Formula	Case	Method	Remark	Result
InGaZnO₄ (amorphous, low density, 5.24 g/cm³)	Zn atom (bonded to 4 O; 1.95 Å from the defect) at an O vacancy (charge +2; the missing O was bonded to 2 In, 1 Ga and 1 Zn; nearest metals Zn at 1.9 Å, Ga at 2.0 Å, In at 2.3 Å, In at 3.1 Å and In at 3.6 Å)	DFT-r2SCAN	such values missed their lab check; a learned potential made the glass; includes a lasting rearrangement of the glass	electric quadrupole interaction constant C_Q(⁶⁷Zn) 28.1 MHz; ηQ 0.63
α-cristobalite SiO2(101) with 4.9 single silanols per nm²	C atom (in C10H29N4Ta; bonded to N and 3 C) of reacted Ta(NtBu)(NMe2)3 (turned into C10H29N4Ta (with H2 from the slab, on O)), coverage 0.61 per nm²	PBEsol ΔSCF on r²SCAN+rVV10 geometries	its lab check passed, but had no case like this; other products may be lower	BE(C 1s) relative to E_vac of the surface prior to adsorption (single-line experimental calibration) 291.72 eV
(001) twin boundary in m-HfO₂	-	DFT-HSE06	not checked against measurements; may depend on the cell's size	separation work 2.71 J m⁻²
bare Ru(0001)	ordered monolayer of the thiol C2H6S (R-SH → RS* + ½ H2, R = ethyl)	BEEF-vdW on rev-vdW-DF2 geometries	this kind of calculation missed its lab check	surface density that minimises the energy per adsorbed molecule (3.97, 4.54 and 5.29 compared) 3.97 molecules/nm²